Calculated properties

- Sb1 Sc4 Te4 (#12), -3% strain applied along the [001] axis: GGA-PBEsol (remark: without LO-TO splitting) ω_max(Γ) 237 cm-1
- Fe2Pd (Cmmm): r2SCAN meta-GGA (remark: doubtful: it relaxed to a cell whose proportions differ from the given one's by over 8%) softest optical mode frequency at q = 0 (negative if unstable) 108.4 cm-1
- Be1 Cd2 Te5 Zn2 (#160): HSE06 hybrid DFT average electron effective mass 0.13 mₑ
- Br3 I1 N1 V1 (#2): HSE06+D3(BJ) mean atomic volume 27.5 Å^3/atom
- Ga1 In1 P2 (#26): r2SCAN meta-GGA E_f -0.42 eV per atom
- S2 Se1 Te1 Zn4 (#156): HSE06 hybrid DFT calculated VBM–CBM gap 1.23 eV
- F1 Nb1 O2 (#74): GAM mean atomic volume 15.4 Å^3/atom
- Cd1 Li2 S3 Si1 Te1 (#8): r2SCAN meta-GGA calculated VBM–CBM gap 2.10 eV
- Na1 Rh1 Te2 (#164): r2SCAN meta-GGA direction-averaged hole mass m_h (harmonic mean) 0.597 mₑ
- Al1 As4 Ga4 N1 (#160): HSE06 hybrid DFT E_f -0.33 eV per atom
- S3 Se1 Sn1 Zn2 (#8): GW (G0W0@PBEsol) calculated VBM–CBM gap 2.61 eV
- stannite Cu2HgSiTe4 (#121), +0.8% strain applied along the [100] axis: r2SCAN meta-GGA E(ε) − E(0) 0.238 meV/atom, uniaxial normal stress (compression negative) 0.342 GPa
- fluorite-type AuIn2, -0.8% strain applied along the [111] axis: GGA-PBEsol softest optical mode frequency at q = 0 (negative if unstable) 116.2 cm-1
- Fe1 Pb2 (#136): GGA-PBEsol (remark: not the ground state) B_0 34 GPa
- Al1 Mg1 Ni1 Ru1 (#216): r2SCAN meta-GGA E_f -0.40 eV per atom
- TiHfCN (Pmm2): HISS calculated VBM–CBM gap 0.00 eV